{"compound": "InGaZnO4", "space_group": "P2/m", "system": "Si on Ga's site next to a vacancy of In, Ga and Zn ordered in rows, charge -1, spin 1/2, on the In site with 6 O at a mean 2.19 Å, about C1 symmetry, nucleus: In with 6 O at 2.09 to 2.25 Å, 2.24 Å from the atom with the most spin", "method": "HSE06", "remark": "the isotropic part lacks core polarization", "principal ¹¹⁵In hyperfine value (smallest in size) [MHz]": -68.1, "principal ¹¹⁵In hyperfine value (middle in size) [MHz]": -69.4, "principal ¹¹⁵In hyperfine value (largest in size) [MHz]": -75.1}
{"compound": "bixbyite In2O3", "system": "magnesium incorporated on the indium sublattice adjacent to fluorine incorporated on the oxygen sublattice (Mg_In–F_O), charge +1, spin 1/2, on the In site with 6 O at a mean 2.18 Å, about C1 symmetry, nucleus: In with 6 O at 2.12 to 2.29 Å, 2.29 Å from the atom with the most spin", "method": "HSE06", "remark": "the isotropic part lacks core polarization", "principal ¹¹⁵In hyperfine value (smallest in size) [MHz]": -49.9, "principal ¹¹⁵In hyperfine value (middle in size) [MHz]": -51.9, "principal ¹¹⁵In hyperfine value (largest in size) [MHz]": -57.9}